Computed values

r2SCAN gives monoclinic Au$_3$Ni$_4$ [#12] (spins alternating (010) planes) a mass per unit volume of 14.43 g/cm^3 and a nearest-neighbor distance averaged over all atoms of 2.514 angstrom.

optB88-vdW predicts that tetragonal ordered Zr$_{0.5}$Ti$_{0.5}$GeO$_4$ [#82] (-1.2% biaxial strain in the (001) plane) (remark: doubtful) has a reciprocal of the direction-averaged inverse hole effective mass of 1.620 m₀.

PBEsol predicts that Li2CaMgBr6 [R3] has a computed energy gap of 4.38 eV.

r2SCAN gives orthorhombic Co$_6$AgRu$_2$Al$_6$ [#69] a near-Fermi-level density of states (DOS, window half-width ≈ 0.4 eV) of 0.574 states/eV per atom, a near-E$_F$ spin polarization of -49.81 % and a maximum local spin moment of 1.619 μ_B.

LDA (VWN) gives trigonal MgSe$_2$ [#164] an average Fermi velocity of 4.004 10⁵ m/s.

rSCAN predicts that rhombohedral Al$_7$P$_4$Sb$_3$ [#160] has a computed smallest direct gap of 0.769 eV.

HISS gives tetragonal SrF$_2$ [#129] a computed smallest direct gap of 9.929 eV.

rigid-ion Morse (force field) predicts that orthorhombic ZnAl$_2$O$_4$ [#63] has a bulk modulus K of 234 GPa. When ZnAl2O4 (gahnite, spinel, Fd-3m) is measured, the bulk modulus is 207 GPa (298 K, isothermal, K' fixed at 4, high-pressure X-ray diffraction).

r2SCAN gives orthorhombic ordered Mg$_{0.75}$Cd$_{0.25}$O [#65] (remark: doubtful) a reciprocal of the direction-averaged inverse hole effective mass of 1.027 m₀.

PBEsol gives cubic Ba$_2$IrNiO$_6$ [#225] (remark: doubtful) a near-Fermi-level density of states (DOS, window half-width ≈ 0.2 eV) of 0.357 states/eV per atom, a polycrystalline shear modulus in the Voigt-Reuss-Hill approximation of 69.66 GPa, a polycrystalline Young's modulus (Hill) of 180.9 GPa, a C11 of 219.3 GPa, a C12 of 114.5 GPa and a maximum local spin moment of 1.636 μ_B.

r2SCAN gives cubic Mn$_6$PtAl [#200] a cell volume per atom of 15.2 A^3/atom.

PBEsol+DMFT gives TiMnCrO6 [P312] (remark: not the ground state) a largest local d moment surviving at long times in the paramagnet of 2.858 μ_B and a maximum short-time (τ = 0) d-shell moment of 3.075 μ_B.

r2SCAN+D3(BJ) gives monoclinic Mg$_2$SOCl$_2$ [#5] (remark: doubtful) a reciprocal of the direction-averaged inverse hole effective mass of 1.269 m₀.

M06-2X gives tetragonal ordered Ba$_{0.5}$Sr$_{0.5}$TiSn$_2$O$_6$ [#107] (+2% biaxial strain in the (001) plane) a computed energy gap of 5.32 eV.

PBEsol predicts that monoclinic FeAuAs$_4$ [#10] has a cell volume per atom of 17.5 A^3/atom.

HSE06 predicts that monoclinic ordered Sr$_{0.5}$Ca$_{0.5}$LaAgSe$_3$ [#6] has an E$_{form}$ of -1.73 eV/atom.

optB88-vdW gives Mg2HfZrIr2Ga2 [P-4m2] (remark: doubtful: it includes the strain energy of another functional's geometry) an E$_{form}$ of -0.54 eV/atom.

r2SCAN predicts that orthorhombic TiNiPtCu [#47] (at 6 GPa) has a cell length a of 3.614 angstrom, a cell length b of 3.682 angstrom, a unit-cell edge length c of 3.838 angstrom, a mass per unit volume of 11.87 g/cm^3, a nearest-neighbor distance averaged over all atoms of 2.580 angstrom and a mean bond length between the Ni site and its 12 nearest neighbours of 2.625 angstrom.

r2SCAN gives RhNiPt2Al4 [Imm2] a computed energy gap of 0.00 eV.

HSE06 predicts that PbS [I4/mmm] has a median of the optical transition energies of 3.363 eV.

r2SCAN predicts that rhombohedral Ti$_2$NbCo$_6$Ni$_3$ [#160] (+0.5% biaxial strain in the (11-20) plane) has a cell volume per atom of 11.5 A^3/atom.

vdW-DF-cx predicts that tetragonal HfNbN [#129] has a computed energy gap of 0.00 eV.

HSE06 predicts that orthorhombic Cs$_2$AuBi [#63] (+3% biaxial strain in the (001) plane) has a cell length a of 12.30 angstrom, a cell length b of 8.352 angstrom, a unit-cell edge length c of 7.274 angstrom, a mass per unit volume of 5.970 g/cm^3, a nearest-neighbor distance averaged over all atoms of 3.262 angstrom and a min. Bi–1NN distance of 2.752 angstrom.

r2SCAN predicts that triclinic BiTl$_2$FeO$_6$ [#1] (spins parallel) has a maximum local spin moment of 3.885 μ_B.